When polar o-Hf$_{0.5}$Zr$_{0.5}$O$_2$ with 6.25% of the cations replaced by Al and 1.56% of the O sites left vacant as compensation (film orientation (111), biaxial strain 0%, alloy model: one Hf$_{15}$Zr$_{15}$Al$_2$O$_{63}$ SQS, domain state: single, tensor axes: 1 = long axis, 3 = P direction from the fluorite reference) is calculated with r²SCAN+rVV10 (remark: not checked against measurements), the piezoelectric constant d33,f of a clamped film (along its normal) is -3.66 pm/V.